DFT results

Crystal  Symmetry  System  Method  Remark  Result
Y3InN2  P63/mmc  -  Boltzmann equation in r²SCAN  without scattering by electrons; metallic, and in good metals electrons carry most of the heat; the lattice part leaves out scattering by electrons, so may be too high  electronic thermal conductivity at 300 K from the Wiedemann–Franz law (PBEsol) 27.00 W/(m·K); ratio of the largest to the smallest principal lattice thermal conductivity at 300 K calculated with r2SCAN 1.85; minimum over directions of the r2SCAN lattice thermal conductivity (LTC) at 300 K 3.23 W/(m·K); average lattice thermal conductivity at 300 K from the Boltzmann transport equation with r2SCAN 5.06 W/(m·K)
CrVO4-type thallium(III) phosphate  -  -  HSE06  -  computed VBM–CBM gap 2.56 eV
monoclinic ZrVO4  C2/c  temperature: 300  Boltzmann equation in r²SCAN  without scattering by spins  average lattice thermal conductivity at 300 K from the Boltzmann transport equation with r2SCAN 8.18 W/(m·K); minimum over directions of the r2SCAN lattice thermal conductivity (LTC) at 300 K 6.62 W/(m·K); r2SCAN Boltzmann-transport lattice thermal conductivity anisotropy (highest/lowest direction) at 300 K 1.44
orthorhombic BiSbTe3  Pnma  -  r2SCAN  -  density ρ 6.52 g cm⁻³; decomposition energy ΔEd (compound minus competing phases) 37 meV atom⁻¹; cohesive energy 2.49 eV atom⁻¹
rhombohedral CdGa4Sb4Se  R3m  -  HSE06  -  computed VBM–CBM gap 0.71 eV
Cu2CdSiSeS3  Cm  -  r2SCAN  -  density ρ 4.64 g cm⁻³; decomposition energy ΔEd (compound minus competing phases) 14 meV atom⁻¹; cohesive energy 3.70 eV atom⁻¹
tetragonal Cu2GaAlSe4  I-4  -  derived from AMSET without the carriers' screening of phonons (r²SCAN's bands fitted to HSE06's, with spin-orbit coupling), and from the phonons' Boltzmann equation (r²SCAN+rVV10)  -  n-type zT_max at 600 K with κ_lat extrapolated from 300 K 0.12
orthorhombic holmium chromite  Pnma  temperature: 300  HSE06  without scattering by spins  lattice thermal conductivity (LTC) along the highest-LTC direction, HSE06-BTE, 300 K 9.62 W/(m·K); mean phonon thermal conductivity κph at 300 K for isotopically pure material (Boltzmann transport, HSE06) 9.11 W/(m·K); lattice contribution to the a-axis thermal conductivity at 300 K (HSE06 + BTE) 9.62 W/(m·K); phononic thermal conductivity κph parallel to the crystallographic b axis at 300 K from the BTE at the HSE06 level 8.62 W/(m·K); lattice thermal conductivity along the c axis at 300 K (BTE, HSE06) 9.00 W/(m·K)
orthorhombic HoPtGe2  Immm  -  r2SCAN  -  density ρ 11.00 g cm⁻³; decomposition energy ΔEd (compound minus competing phases) 11 meV atom⁻¹; DOS at EF 0.26 per eV per atom
tetragonal CuGa5Se8  P-42m  temperature: 300, mass of: Ga, mass: 114.8  Boltzmann equation in r²SCAN, with Ga's mass set to 114.8  -  r2SCAN Boltzmann-transport lattice thermal conductivity κ_lat at 300 K, averaged over x, y and z, with the mass of one element artificially changed 6.53 W/(m·K); phonon thermal conductivity κph in the highest-κ direction at 300 K, from the Boltzmann equation with r2SCAN and a modified mass for one element 7.49 W/(m·K); r2SCAN BTE phonon thermal conductivity κph in the direction of poorest heat conduction at 300 K, with one element assigned a different mass 4.62 W/(m·K); ratio of κph along the most conductive direction to that along the least conductive at 300 K with one element assigned a different mass (Boltzmann transport, r²SCAN meta-GGA) 1.62; κ_lat (avg., isotopically pure, 300 K, r2SCAN-BTE, mass of one element modified) 6.69 W/(m·K); mean fractional linewidth ⟨Γ/ω⟩ at T = 300 K from the phonon BTE (r2SCAN, one element assigned a different mass) 0.80 %
β-strontium orthosilicate  -  -  r2SCAN  without LO-TO splitting  ω_max(Γ) 969 1/cm
trigonal Cd2MnTe3  P3m1  (01-14) surface  r²SCAN+rVV10  -  γ_surf 0.42 J/m2